Computed values

With EAM (force field), we obtain for TiMoAl6 (P4/mmm, tetragonal) (remark: doubtful: it relaxed to a cell whose proportions differ from the given one's by over 8%) a volume per atom of 17.0 Å³/atom.
With DFT-PBEsol, we obtain for WCr3O8 (Cmmm, orthorhombic) a volume per atom of 10.0 Å³/atom.